Formula, Space group, System, Theory, Result
Li₂BeSnSe₄, I4̄, under 1 GPa pressure, DFT (r2SCAN), V/N 22.5 A^3/atom
Rb₂TeCl₄I₂, I4/m, -, DFT (PBEsol), formation enthalpy -1.21 eV atom⁻¹